Calculated properties

compound  case  functional  remark  result
low-density non-crystalline InGaZnO₄ (mass density 5.24 g/cm³)  Ga atom (bonded to 4 O; 2.94 Å from the defect) at interstitial H (charge -1; as H on metal; nearest metals Zn at 1.6 Å, In at 2.0 Å, Ga at 2.9 Å, Ga at 3.1 Å and In at 3.3 Å)  LAK on r²SCAN geometries  such values missed their lab check; a learned potential made the glass; usually not the lowest form at this charge  quadrupole coupling C_Q of ⁷¹Ga -25.1 MHz
amorphous In-Ga-Zn oxide (In:Ga:Zn = 1:3:2)  Ga atom (bonded to 4 O at 1.80 to 1.89 Å) (the 4th highest in coupling of 4 such), defect-free, quenched sample 4  r²SCAN with semicore states  such values missed their lab check; a learned potential made the glass  quadrupole coupling C_Q of ⁷¹Ga -22.1 MHz
a-In–Ga–Zn–O with cation ratio In:Ga:Zn = 1:2:1  Ga atom (bonded to 4 O; to 5 O without the defect; 2.25 Å from the defect) at an O vacancy (charge +2; the missing O was bonded to 3 Ga; nearest metals Ga at 2.0 Å, Ga at 2.1 Å, Ga at 2.2 Å, Zn at 2.7 Å and Zn at 3.1 Å)  DFT (r2SCAN)  such values missed their lab check; a learned potential made the glass  quadrupole coupling C_Q of ⁷¹Ga 25.5 MHz; field-gradient asymmetry η 0.24